First-principles data

We ran r2SCAN, averaged at 300 K on BaGa4As4O13 [I-4] and found that its average hole effective mass is 7.33 m_0. We ran r2SCAN, averaged at 300 K on Te₃S [P3₁21] and found that its average hole effective mass is 0.41 m_0.